Simulation summary

When CuP10 in P-1, No. 2 is calculated with RPBE//rev-vdW-DF2 (remark: not checked against measurements), the ΔG_f(200 °C) in the harmonic approximation, relative to solid Cu and black P is -0.090 eV atom⁻¹, the ΔG_f(300 °C) in the harmonic approximation, relative to solid Cu and black P is -0.089 eV atom⁻¹ and the ΔG_f(400 °C) in the harmonic approximation, relative to solid Cu and black P is -0.089 eV atom⁻¹.

We ran r2SCAN+rVV10//rev-vdW-DF2 on MoO2I2 in C2/c, No. 15 (remark: not checked against measurements; has imaginary modes; its phonons are doubtful) and found that its Gibbs free energy of formation at 200 °C in the harmonic approximation, from solid Mo, O2 gas at 1 bar and I2 gas at 1 bar is -1.062 eV atom⁻¹, its Gibbs free energy of formation at 300 °C in the harmonic approximation, from solid Mo, O2 gas at 1 bar and I2 gas at 1 bar is -0.995 eV atom⁻¹ and its Gibbs free energy of formation at 400 °C in the harmonic approximation, from solid Mo, O2 gas at 1 bar and I2 gas at 1 bar is -0.930 eV atom⁻¹.

We ran r2SCAN+rVV10//rev-vdW-DF2 on Co5B16 in Pmma, No. 51 (remark: not checked against measurements) and found that its free energy of formation at 200 °C from harmonic phonons is -0.131 eV atom⁻¹, its free energy of formation at 300 °C from harmonic phonons is -0.132 eV atom⁻¹ and its free energy of formation at 400 °C from harmonic phonons is -0.133 eV atom⁻¹.

We ran rev-vdW-DF2 on Nb5P3 in Pnma, No. 62 (remark: not checked against measurements) and found that its ΔG_f(200 °C) in the harmonic approximation, relative to solid Nb and black P is -0.881 eV atom⁻¹, its ΔG_f(300 °C) in the harmonic approximation, relative to solid Nb and black P is -0.875 eV atom⁻¹ and its ΔG_f(400 °C) in the harmonic approximation, relative to solid Nb and black P is -0.869 eV atom⁻¹.

We ran r2SCAN+rVV10//rev-vdW-DF2 on V3B2 in P4/mbm, No. 127 (remark: not checked against measurements) and found that its free energy of formation at 200 °C from harmonic phonons is -0.777 eV atom⁻¹, its free energy of formation at 300 °C from harmonic phonons is -0.770 eV atom⁻¹ and its free energy of formation at 400 °C from harmonic phonons is -0.762 eV atom⁻¹.

We ran r2SCAN+rVV10//rev-vdW-DF2 on copper diphosphide in P2_1/c, No. 14 (remark: not checked against measurements) and found that its ΔG_f(200 °C) in the harmonic approximation, relative to solid Cu and black P is -0.169 eV atom⁻¹, its ΔG_f(300 °C) in the harmonic approximation, relative to solid Cu and black P is -0.169 eV atom⁻¹ and its ΔG_f(400 °C) in the harmonic approximation, relative to solid Cu and black P is -0.169 eV atom⁻¹.

We ran optB88-vdW//rev-vdW-DF2 on tungsten(V) oxytrichloride in P4_2/mnm, No. 136 (remark: not checked against measurements; has imaginary modes) and found that its Gibbs free energy of formation at 200 °C in the harmonic approximation, from solid W, O2 gas at 1 bar and Cl2 gas at 1 bar is -1.165 eV atom⁻¹, its Gibbs free energy of formation at 300 °C in the harmonic approximation, from solid W, O2 gas at 1 bar and Cl2 gas at 1 bar is -1.100 eV atom⁻¹ and its Gibbs free energy of formation at 400 °C in the harmonic approximation, from solid W, O2 gas at 1 bar and Cl2 gas at 1 bar is -1.037 eV atom⁻¹.

We ran r2SCAN+rVV10//rev-vdW-DF2 on B2 ZrZn (remark: not checked against measurements) and found that its free energy of formation at 200 °C from harmonic phonons is -0.313 eV atom⁻¹, its free energy of formation at 300 °C from harmonic phonons is -0.308 eV atom⁻¹ and its free energy of formation at 400 °C from harmonic phonons is -0.303 eV atom⁻¹.